First-principles data

[RPBE on r2SCAN geometries] Li on Cu's site in amorphous Cu50Zr50, mean over sites (remark: not checked against measurements; a learned potential made the glass; only 1 site gave a value; sites were chosen for an easy hop of the host's atom): vacancy binding energy, Eb, with a neighbouring Cu vacancy (positive if attractive) = 0.08 eV